At the r2SCAN+rVV10 level, Cs2KAlCl6 (Fm-3m) shows a Cs 5p electron count per atom (filled states) of 6.0, a Cs 5p-band center vs. VBM (occupied states) of -6.04 eV, a K 3p electron count per atom (filled states) of 6.0, a K 3p-band center vs. VBM (occupied states) of -11.31 eV, an Al 3p electron count per atom (filled states) of 1.6 and a Cl 3p electron count per atom (filled states) of 5.6.